Calculated properties

r2SCAN+rVV10//rev-vdW-DF2 predicts that Si2H6* + F* → SiH3SiH2* + HF* on Si-terminated tetragonal MoSi2(112) (remark: not checked against measurements) has a ΔE_rxn (species adsorbed separately) of 0.87 eV.
rev-vdW-DF2 gives the surface reaction IrF5* → IrF4* + F* on the Si-terminated IrSi(011) surface (axes b < a < c) (remark: this method puts whole depositions too far uphill) a ΔE_rxn (species adsorbed separately) of -1.96 eV.
r2SCAN+rVV10 predicts that the reaction Mo(CO)6 → Mo(CO)5* + CO* at a full inhibitor layer of (dimethylamino)trimethylsilane (bound by SiMe3(NMe2) → SiC5H14N* + ½ H2; 2.0 per nm²), less one molecule per cell, on bare W(110) (1.48 nm² cell) (remark: not checked against measurements; other bonds change too) has a reaction energy from the separated reactants to the adsorbed products of -6.32 eV.
optB88-vdW//rev-vdW-DF2 gives cyclo[C(CH2CH3)(SiI)CHCHCHCH](ads) → cyclo[C(CH2CH3)(Si)CHCHCHCH](ads) + I(ads) over Si-terminated NiSi2 (111) (remark: not checked against measurements) a ΔE_rxn (species adsorbed separately) of -0.01 eV.
optB88-vdW//rev-vdW-DF2 predicts that the Cl-transfer step from adsorbed AlHCl2 to the Ni(111) surface, AlHCl2* → AlHCl* + Cl* (remark: this method puts whole depositions too far uphill) has a ΔE_rxn (species adsorbed separately) of -0.15 eV.
optB88-vdW//rev-vdW-DF2 gives the H-transfer step from adsorbed CH3CHC(O)CHCHCCH to the Mo(110) surface, CH3CHC(O)CHCHCCH* → CH2CHC(O)CHCHCCH* + H* (remark: not checked against measurements) a ΔE_rxn (species adsorbed separately) of -0.54 eV.
r2SCAN+rVV10 predicts that the etch step HBr(g) → Br (on 3 Ru) + H (on 3 Ru) (HBr breaking its H-Br bond) on bare ruthenium (0001) facet (1.01 nm² slab cell) (remark: not checked against measurements) has an energy of reaction, separated reactants to product of -2.89 eV.
rev-vdW-DF2 gives the reaction Ru(Me-amd)* → Ru(CH3NC(CH3)NCH2)* + H* on Al-terminated RuAl(100) (Me-amd: N,N'-dimethylacetamidinate) (remark: this method puts whole depositions too far uphill) a ΔE_rxn (species adsorbed separately) of -0.47 eV.
RPBE//rev-vdW-DF2 predicts that the reaction IrF6* + AlCl2* → IrF5* + AlCl2F* on the Al/Ir-terminated IrAl(110) surface (remark: this method puts whole depositions too far uphill; the surface itself rearranges) has a ΔE_rxn (species adsorbed separately) of -2.91 eV.
rev-vdW-DF2 predicts that the H-transfer step from adsorbed CH3CH2CH2CH3 to the Rh(111) surface, CH3CH2CH2CH3* → CH3CH2CH2CH2* + H* (remark: not checked against measurements) has a ΔE_rxn (species adsorbed separately) of 0.05 eV.
rev-vdW-DF2 predicts that the dissociation of adsorbed TaNI into adsorbed TaI and adsorbed N on the N-terminated (10-11) surface of ε-TaN (remark: this method puts whole depositions too far uphill) has a ΔE_rxn (species adsorbed separately) of 0.96 eV.
rev-vdW-DF2 predicts that the reaction Al(EtCp)Cl* → AlCl* + (EtCp)* on Al/Ni-terminated NiAl(110) (remark: this method puts whole depositions too far uphill) has a ΔE_rxn (species adsorbed separately) of 0.27 eV.
optB88-vdW//rev-vdW-DF2 predicts that the surface reaction CH3CNCH3(ads) + O(ads) → CH3NCCH2(ads) + OH(ads) on Cu(111) (remark: not checked against measurements) has a ΔE_rxn (species adsorbed separately) of 0.29 eV.
ωB97M-V//r2SCAN+rVV10 predicts that the reaction O-H* + SiMe3Cl → O-SiMe2Cl* + CH4 (first ligand exchange) on α-cristobalite SiO2(101) with 4.9 single Si-OH groups per nm² (in-plane supercell area 1.63 nm²) (remark: not checked against measurements; other bonds change too) has an energy of reaction between isolated reactants and isolated products of -1.52 eV, a reaction energy to the adsorbed product state, referenced to the separated reactants, before desorption of -1.63 eV and a desorption energy of the gaseous product of 0.11 eV.
HSE06-D3(BJ)//r2SCAN+rVV10 predicts that the reaction SiH2(g) → SiH2* (addition to dangling bonds; the Si atom bridges the two sites) at the two atoms of one dimer (bare Ge and bare Ge) on otherwise H-saturated Ge(001)(2×1) (in-plane supercell area 2.56 nm²) (remark: not checked against measurements; a structure isn't fully relaxed) has a product energy referenced to the separated reactants of -3.28 eV.
optB88-vdW//rev-vdW-DF2 gives *CH2CHC → *CH2CC + *H on Al3Ti(110) (Al-terminated) (remark: not checked against measurements) a ΔE_rxn (species adsorbed separately) of 0.54 eV.
HSE06-D3(BJ)//r2SCAN+rVV10 gives the reaction O-H* + SiMe3(OMe) → O-SiMe3* + MeOH (SiMe3(OMe) = methoxytrimethylsilane) on amorphous Al2O3 with 7.2 OH per nm² (1.11 nm² cell) (remark: not checked against measurements; one patch of a glass that a learned potential made; the slab has a lower form) a reaction energy from the separated reactants to the adsorbed products of -0.65 eV, a ΔE, separated reactants → separated products of 0.00 eV, a net reaction energy with reactants and products at infinite separation and the surface annealed of -0.11 eV and a desorption energy of the gaseous by-product of 0.66 eV.
r2SCAN+rVV10 gives the reaction Cl* + H* → HCl(g) (recombinative desorption) at the two atoms of one dimer (Ge-Cl and Ge-H) on germanium monolayer on silicon (001)-(2×1), hydrogen-passivated away from the reaction site (in-plane supercell area 2.36 nm²) (remark: not checked against measurements) a net reaction energy to the desorbed, separated products of 2.20 eV, a pre-desorption reaction energy (to adsorbed products) of 1.86 eV and a desorption energy of the gaseous product of 0.34 eV.
rev-vdW-DF2//r2SCAN+rVV10 gives the reaction C5H5* → C5H4* + H* (ligand's decomposition on a metal; following CpH → C5H5* + H) on bare Ir(111) (1.02 nm² cell) (remark: not checked against measurements) a reaction energy (negative = exothermic) of 0.83 eV and a ΔE_rxn, product at the best site found of 0.82 eV.
RPBE//rev-vdW-DF2 gives the reaction SiC* → C* + Si* on Si-terminated C54-TiSi2(111) (remark: not checked against measurements; the surface itself rearranges) a ΔE_rxn (species adsorbed separately) of 0.53 eV.
r2SCAN+rVV10 predicts that the reaction Si-O + NH3 → Si-NH2 + H-O of one molecule with one Si-O bond in a-MgSiO3 (single representative site, bond length 1.62 Å, nearest neighbors 4 O for the attacked Si and 1 Si and 3 Mg for the leaving O, whose other bonds lie at 80°, 128° and 139° to the breaking bond) (remark: this method missed its lab check on reaction energies; a learned potential made the glass; other bonds change too; the search is unsure in glasses with a metal; includes a settling of the glass itself; counted from a lower form of the glass) has a reaction energy ΔE referenced to the isolated molecule and the bare glass, negative if favorable of 1.71 eV.
optB88-vdW//rev-vdW-DF2 gives the dissociation of adsorbed Ti(NH3)Br2 into adsorbed Ti(NH3)Br and Br on the N/Ti-terminated TiN(100) surface (remark: this method puts whole depositions too far uphill) a ΔE_rxn (species adsorbed separately) of 1.01 eV.
optB88-vdW//rev-vdW-DF2 predicts that the dissociation of adsorbed Al(N(CH3)2)3 into adsorbed Al(N(CH3)2)2 and N(CH3)2 on Al/Rh-terminated RhAl(110) (remark: this method puts whole depositions too far uphill) has a ΔE_rxn (species adsorbed separately) of 0.08 eV.
rev-vdW-DF2 on r2SCAN+rVV10 geometries gives the reaction Si-O + NH3 → Si-NH2 + H-O of one molecule with one Si-O bond in a-Si2N2O (single typical site: bond length 1.61 Å, Si under attack with 1 O and 3 N neighbors, departing O with 2 Si neighbors and a bond angle of 163°) (remark: the same calculation in r2SCAN+rVV10 missed its lab check on reaction energies; a learned potential made the glass; other bonds change too) a reaction energy ΔE referenced to the isolated molecule and the bare glass, negative if favorable of 1.04 eV.
rev-vdW-DF2 gives dissociation of adsorbed SiH2OH into SiHOH* and H* on Si-terminated t-WSi2(112) (tetragonal) (remark: not checked against measurements) a ΔE_rxn (species adsorbed separately) of -0.28 eV.
RPBE//rev-vdW-DF2 predicts that the reaction NH3* + I* → NH2* + HI* on Al-terminated Al3Ta(110) (remark: not checked against measurements) has a ΔE_rxn (species adsorbed separately) of 1.18 eV.
rev-vdW-DF2 predicts that the reaction Rh(C2H4)(Cp)* → Rh(Cp)* + C2H4* on Si-terminated MnP-type RhSi(011) (axes b < a < c) (remark: this method puts whole depositions too far uphill) has a ΔE_rxn (species adsorbed separately) of -0.68 eV.
r2SCAN+rVV10 predicts that the reaction Si-Si + H2O → Si-OH + H-Si of one molecule with one Si-Si bond in silicon-rich hydrogenated amorphous silicon nitride (SiN:H) with 13% H (modelled as Si52N56H16) (at one 2.58 Å bond picked as typical, with the attacked Si bonded to 3 N and 1 Si, and the leaving Si to 3 N and 1 Si at angles of 100°, 117° and 123° to the bond) (remark: this method missed its lab check on reaction energies; the glass is a bond-switching model; other bonds change too) has a reaction energy ΔE referenced to the isolated molecule and the bare glass, negative if favorable of 0.18 eV.
ωB97M-V//r2SCAN+rVV10 predicts that the reaction N-H* + butanal → N-(butanal·H)* on amorphous Si3N4 surface with 4.3 NH2 nm⁻² and 4.3 NH nm⁻² (in-plane cell area 1.16 nm²) (remark: not checked against measurements; includes a surface proton's move; its edge-sharing tetrahedra may be unusually reactive; one patch of a glass that a learned potential made; the slab has a lower form) has an annealed-surface reaction energy, separated reactants to adsorbed products of -0.12 eV.
rev-vdW-DF2 predicts that dissociation of adsorbed Co(CH3CH(CH2)NC(CH3)NCH(CH3)CH3) into Co* and CH3CH(CH2)NC(CH3)NCH(CH3)CH3* on Co(0001) (remark: this method puts whole depositions too far uphill) has a ΔE_rxn (species adsorbed separately) of 0.03 eV.
RPBE//r2SCAN+rVV10 gives the reaction BCl3(g) → BCl2* + Cl* (dissociative adsorption) at two neighbouring top atoms (bare Si and bare Si) on otherwise hydrogen-terminated Si(111) surface (in-plane supercell area 1.15 nm²) (remark: not checked against measurements) a product energy referenced to the separated reactants of -1.81 eV.
r2SCAN+rVV10//rev-vdW-DF2 gives the surface reaction NH2(a) → NH(a) + H(a) on the Si termination of TiSi(210) (unit cell axes b < c < a) (remark: not checked against measurements) a ΔE_rxn (species adsorbed separately) of -0.47 eV.